Simulation summary

Q: What does DFT (LDA) give for AgHg₂InSe₄ [I4̄2m] (-2% biaxial strain in the (001) plane)?
A: The mean atomic volume is 26.9 Å³/atom.

Q: What does DFT-PBEsol give for Na2SiSO6 [R3]?
A: The E_f is -1.81 eV/atom.

Q: What does WC give for HfInIrRh [I4̄m2]?
A: The calculated electronic band gap is 0.00 eV.

Task: estimate the optB88-vdW result for AgCuAl2Te4 [I-4] (+3% biaxial strain in the (100) plane, other dimensions held).
Answer: strain energy 15.75 meV atom⁻¹ and average in-plane normal stress (+ tensile, − compressive) 2.596 GPa